Calculated properties

## monoclinic TiSiAs$_{2}$O [Cm]
SevenNet-0 (machine-learned potential) results
remark: doubtful: it relaxed to a cell whose proportions differ from the given one's by over 8%
volume: 18.0 Å³ per atom

## orthorhombic tin bismuth niobium oxide (Sn$_{2}$BiNbO$_{6}$) [Pmm2]
HSE06@PBE results
theoretical smallest direct gap: 2.718 eV

## monoclinic tantalum vanadium oxide (Ta$_{3}$VO$_{10}$) [Pm], -1.5% biaxial strain in the (100) plane
r2SCANh results
theoretical smallest direct gap: 2.950 eV

## Ti4Si3Ge [Fmmm], +1.2% uniaxial strain along [001]
MACE-MPA-0 (machine-learned potential) results
volume: 15.0 Å³ per atom